DFT results

DLPNO-CCSD(T)/CBS//B3LYP-D4 plus ωB97M-V/SMD solvation with no outer waters predicts that the substitution of NH$_3$ for H$_2$O in aqueous [Pb(NH$_3$)$_3$(H$_2$O)$_2$]²⁺ to form [Pb(NH$_3$)$_4$(H$_2$O)]²⁺ (remark: the same calculation in ωB97M-V/SMD missed its lab check; the method's mean absolute error on like measurements is 9.5 log units) has a log10 of the complex formation constant at 25 °C of 0.3.

PBE0-D3(BJ)/SMD//B3LYP-D4 with no outer waters gives [Ga(H$_2$O)$_6$]^3+ + CH$_2$N$_5$^- <=> [Ga(CH$_3$N$_5$)(OH)(H$_2$O)$_4$]^2+ + H$_2$O (aqueous) (ligand, in any protonation state: 5-aminotetrazolate) (remark: the same calculation in ωB97M-V/SMD missed its lab check; the method's mean absolute error on like measurements is 8.8 log units) a log10 of the complex formation constant at 25 °C of 16.5.

LC-ωPBE-D3(BJ)/SMD//B3LYP-D4 with no outer waters gives the substitution of C$_3$H$_4$N$_2$ for H$_2$O in aqueous [Zn(H$_2$O)$_6$]²⁺ to form [Zn(C$_3$H$_4$N$_2$)(H$_2$O)$_5$]²⁺ (ligand, in any protonation state: imidazole) (remark: the same calculation in ωB97M-V/SMD missed its lab check; the method's mean absolute error on like measurements is 8.8 log units) a log10 of the complex formation constant at 25 °C of 3.9.

ωB97M-V/SMD//B3LYP-D4 with no outer waters gives the aqueous equilibrium [CeF5(H2O)2]⁻ + F⁻ ⇌ [CeF6]²⁻ + 2 H2O (remark: this method missed its lab check; the method's mean absolute error on like measurements is 8.1 log units) a log10 of the complex formation constant at 25 °C of 15.1 and a standard-state reaction Gibbs free energy (25 °C) of -86.5 kJ/mol.

PBE0-D3(BJ)/SMD//B3LYP-D4 with no outer waters gives the aqueous equilibrium [Ni(H2O)6]²⁺ + CN⁻ ⇌ [Ni(CN)(H2O)5]⁺ + H2O (ligand, in any protonation state: cyanide) (remark: the same calculation in ωB97M-V/SMD missed its lab check; the method's mean absolute error on like measurements is 8.8 log units) a log10 of the complex formation constant at 25 °C of 13.5.

LC-ωPBE-D3(BJ)/SMD//B3LYP-D4 with no outer waters gives [La(H$_2$O)$_9$]³⁺(aq) + C$_4$H$_4$O$_6$²⁻(aq) ⇌ [La(C$_4$H$_4$O$_6$)(H$_2$O)$_7$]⁺(aq) + 2 H$_2$O (ligand, in any protonation state: L-tartrate) (remark: the same calculation in ωB97M-V/SMD missed its lab check; the method's mean absolute error on like measurements is 8.8 log units) a log10 of the complex formation constant at 25 °C of 7.8.

ωB97M-V/SMD//B3LYP-D4 with 12 explicit outer waters gives the substitution of NH$_2$OH for H$_2$O in aqueous [Ca(H$_2$O)$_8$]²⁺ to form [Ca(NH$_2$OH)(H$_2$O)$_7$]²⁺ (ligand, in any protonation state: hydroxylamine) (remark: this method missed its lab check; the method's mean absolute error on like measurements is 1.8 log units) a log10 of the complex formation constant at 25 °C of 1.4 and a standard-state reaction Gibbs free energy (25 °C) of -8.2 kJ/mol.

LC-ωPBE-D3(BJ)/SMD//B3LYP-D4 with no outer waters gives the substitution of C$_6$H$_5$N$_3$ for H$_2$O in aqueous [Ru(H$_2$O)$_6$]²⁺ to form [Ru(C$_6$H$_5$N$_3$)(H$_2$O)$_5$]²⁺ (ligand, in any protonation state: benzotriazole) (remark: the same calculation in ωB97M-V/SMD missed its lab check; the method's mean absolute error on like measurements is 8.8 log units) a log10 of the complex formation constant at 25 °C of 8.4.

PBE0-D3(BJ)/SMD//B3LYP-D4 with 12 explicit outer waters predicts that the complexation reaction [ScCl(H$_2$O)$_7$]²⁺ + Cl⁻ → [ScCl$_2$(H$_2$O)$_5$]⁺ + 2 H$_2$O in water (remark: the same calculation in ωB97M-V/SMD missed its lab check; the method's mean absolute error on like measurements is 2.2 log units) has a log10 of the complex formation constant at 25 °C of 3.6.

LC-ωPBE-D3(BJ)/SMD//B3LYP-D4 with no outer waters gives the replacement of H$_2$O by F⁻ in aqueous [InF$_5$(H$_2$O)]²⁻ to form [InF$_6$]³⁻ (remark: the same calculation in ωB97M-V/SMD missed its lab check; the method's mean absolute error on like measurements is 8.8 log units) a log10 of the complex formation constant at 25 °C of 7.2.

LC-ωPBE-D3(BJ)/SMD//B3LYP-D4 with no outer waters gives the solution-phase equilibrium H$_3$SiO$_4$⁻ + [Cu(H$_2$O)$_6$]²⁺ ⇌ [Cu(H$_3$SiO$_4$)(H$_2$O)$_5$]⁺ + H$_2$O (solvent: water) (ligand, in any protonation state: silicate) (remark: the same calculation in ωB97M-V/SMD missed its lab check; the method's mean absolute error on like measurements is 8.8 log units) a log10 of the complex formation constant at 25 °C of 12.8.

r²SCAN-D4/SMD//B3LYP-D4 with 12 explicit outer waters gives the aqueous equilibrium [Ru(H2O)6]³⁺ + C2H2N3⁻ ⇌ [Ru(C2H3N3)(OH)(H2O)4]²⁺ + H2O (ligand, in any protonation state: 1,2,3-triazole) (remark: the same calculation in ωB97M-V/SMD missed its lab check; the method's mean absolute error on like measurements is 1.9 log units) a log10 of the complex formation constant at 25 °C of 17.3.

LC-ωPBE-D3(BJ)/SMD//B3LYP-D4 with no outer waters predicts that [In(H$_2$O)$_6$]^3+ + C$_3$H$_3$N$_2$^- <=> [In(C$_3$H$_4$N$_2$)(OH)(H$_2$O)$_4$]^2+ + H$_2$O (aqueous) (ligand, in any protonation state: imidazole) (remark: the same calculation in ωB97M-V/SMD missed its lab check; the method's mean absolute error on like measurements is 8.8 log units) has a log10 of the complex formation constant at 25 °C of 26.2.

ωB97M-V/SMD//B3LYP-D4 with 12 explicit outer waters gives the aqueous equilibrium [Au(H2O)2]⁺ + C2O4²⁻ ⇌ [Au(C2O4)(H2O)]⁻ + H2O (ligand, in any protonation state: oxalate) (remark: this method missed its lab check; the method's mean absolute error on like measurements is 1.8 log units) a log10 of the complex formation constant at 25 °C of 4.0 and a standard-state reaction Gibbs free energy (25 °C) of -22.6 kJ/mol.

ωB97M-V/C-PCM//B3LYP-D4 with no outer waters predicts that the aqueous equilibrium [Cu(H2O)4]⁺ + C3H3N2⁻ ⇌ [Cu(C3H4N2)(OH)] + 3 H2O (ligand, in any protonation state: imidazole) (remark: the same calculation in ωB97M-V/SMD missed its lab check) has a log10 of the complex formation constant at 25 °C of 18.5.

ωB97M-V/SMD//B3LYP-D4 with 12 explicit outer waters gives the solution-phase equilibrium C$_3$H$_3$N$_2$⁻ + [Pt(H$_2$O)$_4$]²⁺ ⇌ [Pt(C$_3$H$_4$N$_2$)(OH)(H$_2$O)$_2$]⁺ + H$_2$O (solvent: water) (ligand, in any protonation state: pyrazole) (remark: this method missed its lab check; the method's mean absolute error on like measurements is 1.8 log units) a log10 of the complex formation constant at 25 °C of 20.5 and a standard-state reaction Gibbs free energy (25 °C) of -117.0 kJ/mol.

ωB97M-V/SMD//B3LYP-D4 with 12 explicit outer waters gives the complexation equilibrium [Zn(H$_2$PO$_4$)(H$_2$O)$_5$]⁺ + H$_2$PO$_4$⁻ ⇄ [Zn(H$_2$PO$_4$)$_2$(H$_2$O)$_3$] + 2 H$_2$O in water (ligand, in any protonation state: phosphate) (remark: this method missed its lab check; the method's mean absolute error on like measurements is 1.8 log units) a log10 of the complex formation constant at 25 °C of 0.1 and a standard-state reaction Gibbs free energy (25 °C) of -0.3 kJ/mol.

PBE0-D3(BJ)/SMD//B3LYP-D4 with 12 explicit outer waters gives C$_3$H$_4$N$_2$ binding to [Ga(C$_3$H$_4$N$_2$)(H$_2$O)$_5$]³⁺ in water (giving [Ga(C$_3$H$_4$N$_2$)$_2$(H$_2$O)$_4$]³⁺ + H$_2$O) (ligand, in any protonation state: pyrazole) (remark: the same calculation in ωB97M-V/SMD missed its lab check; the method's mean absolute error on like measurements is 2.2 log units) a log10 of the complex formation constant at 25 °C of 3.0.

PBE0-D3(BJ)/SMD//B3LYP-D4 with no outer waters gives the aqueous-phase reaction [Cd(H$_2$O)$_7$]²⁺ + C$_2$H$_7$NO → [Cd(C$_2$H$_7$NO)(H$_2$O)$_4$]²⁺ + 3 H$_2$O (ligand, in any protonation state: ethanolamine) (remark: the same calculation in ωB97M-V/SMD missed its lab check; the method's mean absolute error on like measurements is 8.8 log units) a log10 of the complex formation constant at 25 °C of 8.6.

DLPNO-CCSD(T)/CBS//B3LYP-D4 plus ωB97M-V/SMD solvation with no outer waters gives the aqueous equilibrium [Pd(NH3)(H2O)3]²⁺ + NH3 ⇌ [Pd(NH3)2(H2O)2]²⁺ + H2O (remark: the same calculation in ωB97M-V/SMD missed its lab check; the method's mean absolute error on like measurements is 9.5 log units) a log10 of the complex formation constant at 25 °C of 14.1.

PBE0-D3(BJ)/SMD//B3LYP-D4 with 12 explicit outer waters gives the aqueous-phase conversion of [Ru(H$_2$O)$_6$]³⁺ to [Ru(C$_4$H$_3$O$_4$)(OH)(H$_2$O)$_4$]⁺ by uptake of C$_4$H$_2$O$_4$²⁻ and loss of H$_2$O (ligand, in any protonation state: maleate) (remark: the same calculation in ωB97M-V/SMD missed its lab check; the method's mean absolute error on like measurements is 2.2 log units) a log10 of the complex formation constant at 25 °C of 7.2.

LC-ωPBE-D3(BJ)/SMD//B3LYP-D4 with no outer waters predicts that [MnF(H$_2$O)$_5$]²⁺ + F⁻ = [MnF$_2$(H$_2$O)$_4$]⁺ + H$_2$O in aqueous solution (remark: the same calculation in ωB97M-V/SMD missed its lab check; the method's mean absolute error on like measurements is 8.8 log units) has a log10 of the complex formation constant at 25 °C of 24.3.

r²SCAN-D4/SMD//B3LYP-D4 with no outer waters predicts that the aqueous-phase conversion of [Al(H$_2$O)$_6$]³⁺ to [Al(SO$_4$)(H$_2$O)$_5$]⁺ by uptake of SO$_4$²⁻ and loss of H$_2$O (ligand, in any protonation state: sulfate) (remark: the same calculation in ωB97M-V/SMD missed its lab check; the method's mean absolute error on like measurements is 8.8 log units) has a log10 of the complex formation constant at 25 °C of 18.6.

PBE0-D3(BJ)/SMD//B3LYP-D4 with no outer waters predicts that the ligand-exchange reaction [Cu(H$_2$O)$_4$]⁺ + N$_2$H$_4$ → [Cu(N$_2$H$_4$)(H$_2$O)$_2$]⁺ + 2 H$_2$O in aqueous solution (ligand, in any protonation state: hydrazine) (remark: the same calculation in ωB97M-V/SMD missed its lab check; the method's mean absolute error on like measurements is 8.8 log units) has a log10 of the complex formation constant at 25 °C of 8.1.